DFT results

the gas-phase dissociative ionization e⁻ + SiCl3(NEtMe) → SiCl3⁺ + NEtMe + 2 e⁻ by PBE0-D3(BJ)//ωB97X-D3(BJ) (remark: not checked against measurements) => thermochemical threshold energy at 0 K 11.88 eV
gas-phase ion-pair formation e⁻ + InMe2I → InMeI⁺ + CH3⁻ + e⁻ by ωB97M-V//ωB97X-D3(BJ) (remark: not checked against measurements) => thermochemical threshold energy at 0 K 9.27 eV
the gas-phase ion-pair formation e⁻ + Si(nPr)Cl2 → Si(nPr)Cl⁺ + Cl⁻ + e⁻ by CCSD(T)//ωB97X-D3(BJ) (remark: not checked against measurements) => thermochemical threshold energy at 0 K 8.09 eV
the gas-phase dissociative ionization e⁻ + AlMe(tBu) → AlMe⁺ + tBu + 2 e⁻ by ωB97M-V//ωB97X-D3(BJ) (remark: not checked against measurements) => thermochemical threshold energy at 0 K 8.93 eV
the gas-phase dissociative electron attachment e⁻ + Sb(CF3)2 → Sb(CF3)⁻ + CF3 by PBE0-D3(BJ)//ωB97X-D3(BJ) (remark: not checked against measurements) => thermochemical threshold energy at 0 K 0.30 eV
gas-phase dissociative electron attachment e⁻ + Cu(acac)(NH3) → Cu(NH3) + acac⁻, acac: acetylacetonato by PBE0-D3(BJ)//ωB97X-D3(BJ) (remark: not checked against measurements) => thermochemical threshold energy at 0 K 1.22 eV
Cl⁻ production by DEA to gas-phase C$_{2}$HCl$_{3}$ with CHClCCl as the neutral fragment, parent molecule: trichloroethylene by CCSD(T)//ωB97X-D3(BJ) (remark: not checked against measurements) => thermochemical threshold energy at 0 K 0.26 eV
gas-phase dissociative electron attachment e⁻ + SnCl2(NHMe2) → SnCl2⁻ + HNMe2 by PBE0-D3(BJ)//ωB97X-D3(BJ) (remark: not checked against measurements) => thermochemical threshold energy at 0 K -0.45 eV
gas-phase dissociative electron attachment e⁻ + HfMeCl2 → HfMeCl + Cl⁻ by ωB97M-V//ωB97X-D3(BJ) (remark: not checked against measurements) => thermochemical threshold energy at 0 K 1.63 eV
dissociative electron attachment to gas-phase C$_{2}$F$_{3}$ forming CF⁻ and CF$_{2}$, parent molecule: trifluorovinyl radical by CCSD(T)//ωB97X-D3(BJ) (remark: not checked against measurements) => thermochemical threshold energy at 0 K 2.27 eV
gas-phase ion-pair formation e⁻ + SiH3(SMe) → SiH2(SMe)⁺ + H⁻ + e⁻ by ωB97M-V//ωB97X-D3(BJ) (remark: not checked against measurements) => thermochemical threshold energy at 0 K 9.92 eV
the gas-phase dissociative ionization e⁻ + InEtCl2 → InEtCl⁺ + Cl + 2 e⁻ by CCSD(T)//ωB97X-D3(BJ) (remark: not checked against measurements) => thermochemical threshold energy at 0 K 10.75 eV
gas-phase dissociative electron attachment e⁻ + TeMeCl → TeCl + CH3⁻ by ωB97M-V//ωB97X-D3(BJ) (remark: not checked against measurements) => thermochemical threshold energy at 0 K 2.16 eV
the gas-phase dissociative ionization e⁻ + As(NH2) → As⁺ + NH2 + 2 e⁻ by PBE0-D3(BJ)//ωB97X-D3(BJ) (remark: not checked against measurements; a ground state's spin is unsure; an atom's spin-orbit lowering may be too small) => thermochemical threshold energy at 0 K 12.46 eV
gas-phase dissociative ionization e⁻ + ZrCpCl2 → ZrCl2⁺ + Cp + 2 e⁻ by B2GP-PLYP-D3(BJ)//ωB97X-D3(BJ) (remark: not checked against measurements) => thermochemical threshold energy at 0 K 12.17 eV
gas-phase ion-pair formation e⁻ + BBr3(OMe2) → BBr2(OMe2)⁺ + Br⁻ + e⁻ by r²SCAN-D4//ωB97X-D3(BJ) (remark: not checked against measurements) => thermochemical threshold energy at 0 K 6.06 eV
gas-phase dissociative ionization e⁻ + PH2(iPr) → PH(iPr)⁺ (rearranged) + H + 2 e⁻ by ωB97M-V//ωB97X-D3(BJ) (remark: not checked against measurements) => thermochemical threshold energy at 0 K 11.11 eV
gas-phase dissociative electron attachment e⁻ + AuMe2 → AuMe⁻ + CH3 by r²SCAN-D4//ωB97X-D3(BJ) (remark: not checked against measurements) => thermochemical threshold energy at 0 K 0.48 eV
dissociative attachment process e + FeI$_{2}$ → I + FeI⁻ in the gas phase by r²SCAN-D4//ωB97X-D3(BJ) (remark: not checked against measurements) => thermochemical threshold energy at 0 K 1.62 eV
dissociative ionization of gaseous Pt(OH) by electron impact yielding Pt⁺ + OH + 2 e⁻ by PBE0-D3(BJ)//ωB97X-D3(BJ) (remark: not checked against measurements) => thermochemical threshold energy at 0 K 11.95 eV
dissociative attachment (e + PCl → P⁻ + Cl, gas phase) by PBE0-D3(BJ)//ωB97X-D3(BJ) (remark: not checked against measurements) => thermochemical threshold energy at 0 K 2.71 eV
gas-phase dissociative electron attachment e⁻ + Si(GeH3)(OMe)3 → Si(OMe)3 + GeH3⁻ by ωB97M-V//ωB97X-D3(BJ) (remark: not checked against measurements) => thermochemical threshold energy at 0 K 1.70 eV
the gas-phase dissociative ionization e⁻ + AsBr2 → AsBr + Br⁺ + 2 e⁻ by ωB97M-V//ωB97X-D3(BJ) (remark: not checked against measurements) => thermochemical threshold energy at 0 K 14.23 eV
gas-phase ion-pair formation e⁻ + PMe2(NHMe) → PMe(NHMe)⁺ + CH3⁻ + e⁻ by r²SCAN-D4//ωB97X-D3(BJ) (remark: not checked against measurements) => thermochemical threshold energy at 0 K 9.29 eV